Simulation summary

| formula | system | theory | remark | E_LUMO − E_vac for the upper half of the slab [eV] |
|---|---|---|---|---|
| a rearranged form of amorphous Si3N4 with NH2 and NH, after adsorbing 5.2 HF per nm² | 1.16 nm² cell | r2SCAN+rVV10 | a rebuilt layer, which a real surface needn't reach; one patch of a glass that a learned potential made; the starting surface has a lower form | -1.12 |